r²SCAN+rVV10 gives wurtzite GaN with Zn on 8.33% of the cation sites and Ta on 4.17% of the cation sites (stress-free, one quasi-random Ga42Zn4Ta2N48 cell) (remark: this method missed its lab check) a high-frequency dielectric constant perpendicular to the c axis of 5.60 and a high-frequency dielectric constant parallel to the c axis of 5.77.
r2SCAN meta-GGA predicts that Y-substituted wurtzite AlN (16.7% of all cation sites) with substitution limited to every second c-plane cation layer (Al₄₀Y₈N₄₈ supercell, cell shape and volume relaxed to zero stress) (remark: the same calculation in r2SCAN+rVV10 missed its lab check) has a high-frequency dielectric constant perpendicular to the c axis of 4.78 and a high-frequency dielectric constant parallel to the c axis of 4.76.
r²SCAN+rVV10 gives wurtzite AlN co-doped with Zn (16.7% of cation sites) and Si (16.7% of cation sites) (zero stress, one Al₃₂Zn₈Si₈N₄₈ special quasirandom structure (SQS)) (remark: this method missed its lab check) a high-frequency dielectric constant perpendicular to the c axis of 4.47 and a high-frequency dielectric constant parallel to the c axis of 4.66.
HSE06 hybrid DFT gives wurtzite AlN co-doped with Ca (8.33% of cation sites) and Ge (8.33% of cation sites) (zero stress, one Al₄₀Ca₄Ge₄N₄₈ special quasirandom structure (SQS)) (remark: the same calculation in r2SCAN+rVV10 missed its lab check) a high-frequency dielectric constant perpendicular to the c axis of 4.33 and a high-frequency dielectric constant parallel to the c axis of 4.49.